[DFT (r2SCAN)] Ga₂Ni₃S₂ (#166): mean Bader basin volume (Ni) = 11.5 Å³, mean Bader basin volume (Ga) = 14.4 Å³, mean Bader basin volume (S) = 17.9 Å³